First-principles data

reconstructed F-terminated amorphous Al2O3, one impact of a neutral 5 eV H atom, θ = 0°, impact point 0.1 Å from the uppermost Al atom, impact parameter 0.84 Å to an F at +1.3 Å and 0.10 Å to an Al at 0 Å relative to the top, T_s = 0 K, at the instant of maximum projectile force | DFT (r2SCAN) (remark: not checked against measurements; one trajectory, not a mean; a learned potential made the glass) | potential energy (relative to the slab at rest and the projectile far away) 2.35 eV
(100)-oriented Si slab with a 2×1 reconstruction and every dimer atom singly terminated by H, one impact of a neutral 15 eV Ar atom, normal incidence, b = 1.92 Å and 0.14 Å to Si atoms at 1.2 Å and 2.5 Å below the top respectively, T_s = 0 K, taken at maximum projectile force | PBEsol on r2SCAN geometries (remark: not checked against measurements; one trajectory, not a mean) | potential energy (relative to the slab at rest and the projectile far away) 8.41 eV
fluorinated monoclinic HfO2(-111), with 18.3 F per nm², one impact of a neutral 25 eV Xe atom, incident along the normal, on a line that passes 1.14 Å from F 1.0 Å above the top and 1.30 Å from Hf 0.5 Å below the top, slab at 0 K, at the moment of the greatest force on the projectile | DFT (r2SCAN) (remark: not checked against measurements; one trajectory, not a mean) | potential energy (relative to the slab at rest and the projectile far away) 11.93 eV
single-layer WSe2, one impact of a neutral 35 eV Ar atom, incidence angle 0° from the normal, aiming point displaced 0.1 Å from the centre of the widest gap between the outermost atoms, closest approach of the incident line 1.81 Å to one topmost Se and 1.94 Å to another, substrate temperature 0 K, at the moment of largest force on the projectile | r2SCAN+rVV10 on r2SCAN geometries (remark: not checked against measurements; one trajectory, not a mean) | potential energy (relative to the slab at rest and the projectile far away) 12.53 eV